| Compound | System | Theory | Remark | Result |
|---|---|---|---|---|
| monoclinic (P21/c) Hf0.5Zr0.5O2 | clamped to the polar phase's (001) plane at +2% biaxial strain, in its own lowest orientation, one quasi-random Hf16Zr16O64 cell | PBEsol | not checked against measurements | energy relative to the polar Pca21 film -87.8 meV per formula unit |
| bond scission in SiI₂CH₃* to give CH₃* and SiI₂* on ZrSi₂(021) with Si termination (axis convention c < a < b) | - | harmonic transition-state theory on rev-vdW-DF2 | this method missed its lab check on barriers; only an estimate, as no saddle converged | log10 of the forward rate constant in s⁻¹ (200 °C) -2.5; log10 of the forward rate constant in s⁻¹ (300 °C) 0.2; log10 of the forward rate constant in s⁻¹ (400 °C) 2.0; log10 of the backward rate constant in s⁻¹ (300 °C, per site at unit coverages) -2.9 |
| CH₃CNCH₃ adsorbate on the Co/Si-terminated CoSi₂(110) facet | - | r2SCAN+rVV10//rev-vdW-DF2 | the same calculation in rev-vdW-DF2 missed its lab check | formation energy (against CH4(g), NH3(g) and H2(g)) 2.22 eV |
| a-InGaZnO (In:Ga:Zn = 1:3:2) | Ga atom (neighbours O at 1.80, 1.85, 1.85 and 1.88 Å; nearest metal In at 3.03 Å; 2.51 Å from the defect) at interstitial H (charge 0; as H on metal; nearest metals Zn at 1.6 Å, Ga at 2.5 Å, Zn at 2.8 Å, Ga at 3.0 Å and In at 3.2 Å) | LAK on r2SCAN geometries | a learned potential made the glass; the structure isn't a minimum in HSE06; this form is never the stable one in HSE06 | net s spin on the atom (in its PAW sphere) -0.001 electrons; net p spin on the atom (in its PAW sphere) -0.002 electrons; net d spin on the atom (in its PAW sphere) 0.000 electrons |
| V_O close to the interface in SiO₂/Si(001) model 3 | 0.3 Å into the Si from interface 1, at a site bonded to 2 Si, Fermi level at the VBM of Si, against O2 molecules | HSE06 | one site in one model; not checked against measurements | formation energy (charge 0) 4.97 eV |
| clean (0001) facet of Ru | reaction [C2H5S]* + Hf(NMe2)4 → NMe2* + [C2H5S]Hf(NMe2)3 (Hf(NMe2)4 = tetrakis(dimethylamido)hafnium) at a full inhibitor layer of ethanethiol (bound by EtSH → C2H5S* + ½ H2; 6.3 per nm²), less one molecule per cell,, A = 1.57 nm², P = 10 Pa | transition-state theory on rev-vdW-DF2//r2SCAN+rVV10 | not checked against measurements; from a constrained structure, not a true saddle; the final products' energy is unknown; with estimated vibrations | log10 of the net rate per site in s⁻¹, ignoring competing reactions (150 °C) -42.7; log10 of the net rate per site in s⁻¹, ignoring competing reactions (250 °C) -35.8; log10 of the net rate per site in s⁻¹, ignoring competing reactions (350 °C) -31.1 |
| a-InGaZnO (In:Ga:Zn = 1:3:6) | O atom (bonded to 1 Ga and 2 Zn; 2.92 Å from the defect) at an O vacancy (charge 0; the missing O was bonded to 1 Ga and 3 Zn; nearest metals Zn at 1.4 Å, Zn at 1.6 Å, Zn at 2.0 Å, Ga at 2.5 Å and Zn at 2.9 Å) | r2SCAN | such values missed their lab check; a learned potential made the glass | quadrupole coupling C_Q of ¹⁷O 5.49 MHz; field-gradient asymmetry η 0.38 |
| bixbyite indium sesquioxide | chlorine atom occupying an oxygen lattice site (ClO), defect charge of +1 | r2SCAN | such values missed their lab check | initial-state O 1s binding-energy shift from the perfect crystal (one atom 2.7 Å from the defect's centre) 0.24 eV; initial-state O 1s binding-energy shift from the perfect crystal (one atom 2.8 Å from the defect's centre) 0.47 eV; initial-state O 1s binding-energy shift from the perfect crystal (one atom 2.9 Å from the defect's centre) 0.49 eV; initial-state O 1s binding-energy shift from the perfect crystal (mean over 2 atoms 3.0 Å from the defect's centre) 0.53 eV; initial-state O 1s binding-energy shift from the perfect crystal (one atom 3.1 Å from the defect's centre, the lower in value of 2 sorts there) 0.31 eV; initial-state O 1s binding-energy shift from the perfect crystal (one atom 3.1 Å from the defect's centre, the higher in value of 2 sorts there) 0.40 eV |